Calculated properties

AlPt₅ (P6̄2m), on the lattice of Pt5In / optB86b-vdW / density of states within about 0.2 eV of the Fermi level: 1.080 states/eV per atom
In₃Co₂Ti₃ (P6̄2m) / BLYP / density of states within about 0.2 eV of the Fermi level: 0.561 states/eV per atom
Mo₃Nb₂Hf (P4/mmm) / WC / density of states within about 0.2 eV of the Fermi level: 1.054 states/eV per atom
Ru₂LaSi₂N (I4/mmm) / vdW-DF3-opt1 / density of states within about 0.2 eV of the Fermi level: 0.284 states/eV per atom
Pb2MnO2Cl2 (I4/mmm) / r2SCAN meta-GGA / density of states within about 0.2 eV of the Fermi level: 0.085 states/eV per atom / spin polarisation near the Fermi level: 27.98 % / largest spin moment on one atom: 4.171 μB
ordered Ba₀.₂Sr₀.₈ (R3̄m) / r²SCAN+SOC / density of states within about 0.2 eV of the Fermi level: 1.374 states/eV per atom
Au2In2BiSb (R3m) / r²SCAN-L / density of states within about 0.2 eV of the Fermi level: 0.382 states/eV per atom
AlZnMgCa (F4̄3m), at 1.5 GPa / HSE06 hybrid DFT / density of states within about 0.2 eV of the Fermi level: 0.270 states/eV per atom / mean Fermi velocity: 10.32 10⁵ m/s
Nb₃Ti (P4/mmm) / vdW-DF2 / density of states within about 0.2 eV of the Fermi level: 1.859 states/eV per atom / mean Fermi velocity: 3.660 10⁵ m/s
Pd₃Mg₂Sb (P3̄m1), -1.2% biaxial strain in the (0001) plane / AM05+SOC / density of states within about 0.2 eV of the Fermi level: 0.356 states/eV per atom
B2 MnNi, -1.6% uniaxial strain along [110] / HSEsol / density of states within about 0.2 eV of the Fermi level: 0.129 states/eV per atom / spin polarisation near the Fermi level: 99.99 % / largest spin moment on one atom: 4.021 μB / energy relative to the unstrained cell: 1.939 meV/atom / uniaxial stress, positive in tension: -3.648 GPa
Au3Ag2In (P-6m2), +2.25% shear strain between [11-20] and [0001] / HSE06 hybrid DFT / density of states within about 0.2 eV of the Fermi level: 0.223 states/eV per atom / energy relative to the unstrained cell: 0.482 meV/atom / shear stress: 0.445 GPa
NiPt₂CoSi₂ (R3m), +0.75% biaxial strain in the (0001) plane / DFT (PBEsol) / density of states within about 0.2 eV of the Fermi level: 0.333 states/eV per atom / energy relative to the unstrained cell: 1.154 meV/atom / mean in-plane stress, positive in tension: 1.673 GPa
WV₃ (Cmcm) / r²SCAN+rVV10 / density of states within about 0.2 eV of the Fermi level: 1.256 states/eV per atom
TiMoS3Se (Cm), on the lattice of TiZrS3Se / rVV10 / density of states within about 0.2 eV of the Fermi level: 0.441 states/eV per atom / spin polarisation near the Fermi level: 75.76 % / largest spin moment on one atom: 1.398 μB
MnGeN₂ (P6₃/mmc), on the lattice of CoGeN2 / HSE06 hybrid DFT / density of states within about 0.2 eV of the Fermi level: 0.110 states/eV per atom / spin polarisation near the Fermi level: 69.03 % / largest spin moment on one atom: 2.810 μB [experiment: unstrained MnGeN2 (Pna21): ordered moment 3.5 μB (for Mn, 298 K)]
InPd (Pm3̄m) / HSE06 hybrid DFT / density of states within about 0.2 eV of the Fermi level: 0.264 states/eV per atom / mean Fermi velocity: 13.00 10⁵ m/s
PdAg3 (I4/mmm) / vdW-DF3-opt2 / density of states within about 0.2 eV of the Fermi level: 0.284 states/eV per atom / energy relative to the Pm-3m structure: 1.30 meV/atom
TaWTiC₃ (P3m1) / HSE06 hybrid DFT / density of states within about 0.2 eV of the Fermi level: 0.261 states/eV per atom
Zn₂Nb₃ (I4/mmm), on the lattice of Nb3Au2 / DFT (PBEsol) / density of states within about 0.2 eV of the Fermi level: 0.804 states/eV per atom / Drude plasma energy (mean over directions): 4.361 eV / Drude plasma energy (in the basal plane): 4.304 eV / Drude plasma energy (along c): 4.473 eV / resistivity times mean free path, ρλ (mean over directions): 10.93 10⁻¹⁶ Ω m² / resistivity times mean free path, ρλ (in the basal plane): 10.93 10⁻¹⁶ Ω m²
Nb₂Ta₃MoC₃ (P3m1) / OFR2 (remark: doubtful) / density of states within about 0.2 eV of the Fermi level: 0.347 states/eV per atom
RhZrTa₄ (P4/mmm) / AM05 / density of states within about 0.2 eV of the Fermi level: 0.977 states/eV per atom
Co₃Fe₂Si (P3̄m1) / HSE06 hybrid DFT / density of states within about 0.2 eV of the Fermi level: 0.112 states/eV per atom / spin polarisation near the Fermi level: 100 % / shear modulus (Hill average): 121.0 GPa / Young's modulus (Hill average): 303.3 GPa / elastic constant C11: 384.8 GPa / elastic constant C12: 122.2 GPa
Pd₃NbTa (Cmcm), on the lattice of TaNbAu3 / DFT (PBEsol) / density of states within about 0.2 eV of the Fermi level: 0.720 states/eV per atom